Calculated properties

r²SCAN+rVV10 run on Rb2AuScI6 (space group Fm-3m, #225) finished: electron DOS mass = 0.85 m₀, electron effective mass in the lightest direction = 0.41 m₀, largest principal value of the conduction-band effective mass tensor = 0.41 m₀, energy separation to the next conduction band at the CBM = 0.74 eV, hole DOS mass = 4.72 m₀, smallest principal effective mass of holes = 0.60 m₀
GGA-PBEsol run on RaSeO4 (space group I4_1/a, #88) finished: formation energy = -1.7 eV/atom